First-principles data

When a Sn-on-P substitution (Sn_P) in Al3PSb2 in Cm (on 1 of 5 sublattice sites) is calculated with GGA-PBEsol, the lattice parameter a is 7.302 angstrom, the lattice parameter b is 12.63 angstrom, the cell length c is 4.236 angstrom, the average distance from the impurity site to the 4 nearest atoms is 2.637 angstrom and the ΔV/V (per-atom volumes) is 2.418 %.

When a Bi-on-Co substitution (Bi_Co) in CoNi2S4 in I4_1/amd (on 1 of 4 sublattice sites) is calculated with LAK (remark: doubtful), the density of states within about 0.4 eV of the Fermi energy is 0.461 states/eV per atom, the spin polarisation of the electronic states near the Fermi level is 2.87 %, the cell spin magnetic moment is 2.887 μB and the maximum site-projected spin moment is 2.160 μB.

When a neutral Pd-on-Lu antisite (Pd_Lu) in LuPdIn in P31m (27 atoms per supercell, pure elements as reference) is calculated with GGA-PBEsol, the formation enthalpy is 1.54 eV.

We ran GGA-PBE on the (010) face of CoFe in P2_1/m (thickness t = 10.0 Å) and found that its workfunction is 4.83 eV.

We ran SCAN on the (010) face of InGaAlAs3 in Imm2 (thickness t = 10.3 Å) and found that its theoretical min. direct gap is 1.292 eV.

We ran GGA-PBE on Fe2TeSO8F2 in C2 and found that its maximum site-projected spin moment is 4.118 μB.

When a neutral Sb monovacancy (V_Sb) (site 5 of 5) in AlSb in P1 (in the antimony-rich limit, using a cell of 30 atoms) is calculated with GGA-PBEsol, the formation enthalpy is 1.36 eV.

When the (001) face of ordered Ge0.5Si0.5O2 in P2_1/c (thickness t = 4.7 Å) is calculated with r²SCAN (remark: doubtful: it includes the strain energy of another functional's geometry), the surface energy σ is 0.91 J/m².

We ran GGA-PBE on a neutral Pt monovacancy (V_Pt) in Cs2PtCl6 in Fm-3m (supercell size: 36 atoms) and found that its mean outward displacement of first-shell atoms from the defect site is -0.247 angstrom and its maximum host-atom displacement Δr_max is 1.940 angstrom.

When a sheet of HgSiCSe (under +1.5% of biaxial strain in its plane) is calculated with WC, the density of states within about 0.4 eV of the Fermi energy is 0.354 states/eV per atom.

When the (100) face of Ag2Se in Cmcm (thickness t = 9.2 Å) is calculated with GGA-PBEsol, the surface energy σ is 0.24 J/m².

When the (100) face of LaMnAs in P4/nmm (thickness t = 10.0 Å) is calculated with r2SCAN+rVV10, the magnetic moment per atom is 0.78 μ_B/atom.